InGaZnO<sub>4</sub> (amorphous, quench rate = 3 K/ps), O atom (bonded to 1 In, 1 Ga and 1 Zn at 1.86 to 2.09 Å), no defects, quench #1 | r²SCAN with semicore states (remark: such values missed their lab check; a learned potential made the glass) | ¹⁷O quadrupolar coupling constant C_Q: 4.96 MHz